Simulation summary

rVV10 predicts that ZnBe4S2Se3 [Imm2] has a conduction-band effective mass of 0.46 m0.
MS2 gives BeCd$_{4}$Se$_{5}$ [No. 82] a conduction-band effective mass of 0.12 m0.
HSE06 hybrid DFT predicts that MgZn$_{4}$Se$_{2}$Te$_{3}$ [No. 119] has a conduction-band effective mass of 0.13 m0.
mBJ predicts that Li2SnGeSeS3 [Cm] has a conduction-band effective mass of 0.55 m0.
HSE06 hybrid DFT predicts that InB2N3 [P3m1] has a conduction-band effective mass of 0.60 m0.
MGGAC gives Ba3LaY3O9 [R3] a conduction-band effective mass of 0.53 m0.
DFT-LDA gives NaRuF6 [P312] (remark: doubtful) a conduction-band effective mass of 5.93 m0.
r2SCAN+D3(BJ)-ATM predicts that Ba$_{2}$SbNbO$_{6}$ [No. 12] (remark: doubtful) has a conduction-band effective mass of 0.51 m0.
optPBE-vdW predicts that Ba$_{3}$SrH$_{6}$Br$_{2}$ [No. 8] (remark: doubtful) has a conduction-band effective mass of 0.57 m0.
SOGGA11 predicts that LuAlCO [No. 166] has a conduction-band effective mass of 0.39 m0.
r2SCAN meta-GGA gives MgCd$_{2}$Zn$_{2}$Te$_{5}$ [No. 160] a conduction-band effective mass of 0.12 m0.
MN15-L gives RbLi2As [R-3m] a conduction-band effective mass of 0.25 m0.
PBEsol+D3 predicts that SbPO$_{4}$ [No. 63] has a conduction-band effective mass of 0.54 m0.
r2SCAN meta-GGA gives LiRuCl$_{6}$ [No. 148] (remark: not the ground state; doubtful) a conduction-band effective mass of 0.97 m0.
r2SCAN meta-GGA gives Sr$_{2}$BiSbO$_{6}$ [No. 148] a conduction-band effective mass of 0.47 m0.
DFT (PBEsol) gives Cs$_{2}$CaClI$_{3}$ [No. 71] a conduction-band effective mass of 0.33 m0.
HISS predicts that Sr$_{2}$Ca$_{2}$Zn$_{2}$Bi$_{3}$As [No. 8] has a conduction-band effective mass of 0.09 m0.
BLYP predicts that Pb$_{2}$CdSnSe$_{4}$ [No. 160] (remark: doubtful) has a conduction-band effective mass of 0.24 m0.
HSE12 predicts that Cs$_{2}$WO$_{4}$ [No. 121] has a conduction-band effective mass of 0.62 m0.
PBEsol+D4 predicts that CsIBr2 [R-3m] has a conduction-band effective mass of 0.65 m0.
DFT (PBEsol) predicts that Sc$_{2}$SeS$_{2}$ [No. 6] has a conduction-band effective mass of 0.69 m0.
DFT (PBEsol) gives AlGaNb2O8 [Cm] (remark: doubtful) a conduction-band effective mass of 1.42 m0.
r2SCAN+rVV10 predicts that NbS$_{2}$H [No. 160] has a conduction-band effective mass of 0.71 m0.
r2SCAN meta-GGA gives ZnAu$_{2}$GeS$_{2}$Se$_{2}$ [No. 5] a conduction-band effective mass of 0.34 m0.